Simulation summary

rev-vdW-DF2 gives the reaction Nb(CH₃)₃Cl₂* + H* → Nb(CH₃)₃Cl* + HCl* on Si-terminated NbSi₂(101̄2) (remark: a lower path, on which other bonds change too, may exist) a breaking Nb-Cl bond distance at the TS of 3.69 Å, a length of the forming Cl-H bond in the transition state of 1.41 Å, a magnitude of the TS imaginary frequency with the slab atoms held fixed of 73 cm^-1, a net adsorbate charge at the transition state from Bader analysis of -0.92 e and a zero-point energy correction to the forward activation energy of -0.08 eV.